Computed values

Formula, Symmetry, Functional, Result
orthorhombic Tl2TeOF4, "Cmcm, #63", r2SCAN+rVV10, electron mass within layers 0.42 m_e; electron density of states mass 0.68 m_e; effective density of conduction states at 300 K 1.4e+19 per cm³; distance to the next conduction band 0.16 eV; hole mass 1.6 m_e; hole mass within layers 1.1 m_e
triclinic TlS3Br, "P-1, #2", r2SCAN+rVV10, electron mass within layers 2.0 m_e; electron density of states mass 4.9 m_e; effective density of conduction states at 300 K 2.7e+20 per cm³; distance to the next conduction band 0.04 eV; hole mass 0.79 m_e; hole mass within layers 0.53 m_e
artroeite (PbAl(OH)2F3), -, r2SCAN+rVV10, electron mass within layers 1.1 m_e; electron density of states mass 1.0 m_e; effective density of conduction states at 300 K 2.5e+19 per cm³; distance to the next conduction band 0.71 eV; hole mass 3.3 m_e; hole mass within layers 8.2 m_e
triclinic Mn3Sb5O9I3, "P-1, #2", r2SCAN+U+rVV10, electron mass within layers 1.4 m_e; electron density of states mass 3.7 m_e; effective density of conduction states at 300 K 1.8e+20 per cm³; distance to the next conduction band of its spin 0.24 eV; hole mass 5.8 m_e; hole mass within layers 5.8 m_e
monoclinic CdNpO2(TeO3)2, "C2/m, #12", r2SCAN+rVV10, electron mass within layers 3.0 m_e; electron density of states mass 7.8 m_e; effective density of conduction states at 300 K 5.4e+20 per cm³; distance to the next conduction band of its spin 0.15 eV; hole density of states mass 34 m_e; effective density of valence states at 300 K 4.9e+21 per cm³
NaBeInF4, P21/m, r2SCAN+rVV10, electron mass within layers 0.77 m_e; electron density of states mass 3.2 m_e; effective density of conduction states at 300 K 1.5e+20 per cm³; distance to the next conduction band 0.45 eV; hole mass 2.4 m_e; hole mass within layers 3.1 m_e
orthorhombic HfSnTe4, "Cmc2_1, #36", r2SCAN+rVV10, electron mass within layers 0.40 m_e; electron density of states mass 0.83 m_e; effective density of conduction states at 300 K 1.9e+19 per cm³; distance to the next conduction band 0.00 eV; hole mass 0.41 m_e; hole mass within layers 0.35 m_e
monoclinic AgOF2, "C2, #5", r2SCAN+rVV10, electron mass within layers 10 m_e; electron density of states mass 14 m_e; effective density of conduction states at 300 K 1.4e+21 per cm³; distance to the next conduction band of its spin 0.15 eV; hole mass 25 m_e; hole mass within layers 17 m_e